Calculated properties

r²SCAN+rVV10 gives the reaction CH3* → CH2* + H* (decomposition of an adsorbed fragment; the group's H moves to a surface Ge atom that is bonded to its site, and its C atom bonds to a surface Ge atom that is bonded to its site) at neighbouring atoms of two dimers in one row (Ge-CH3 and Ge-H) on Ge(001)-(2×1), bare except at the reaction site (2.56 nm² surface cell) a transition-state interatomic distance of the H–Ge bond made in the reaction of 1.62 Å, a transition-state interatomic distance of the C–Ge bond made in the reaction of 2.38 Å, a d(C–H) at the TS (bond cleaved) of 1.67 Å and a lower bound on the imaginary frequency of the transition state of 937 cm-1.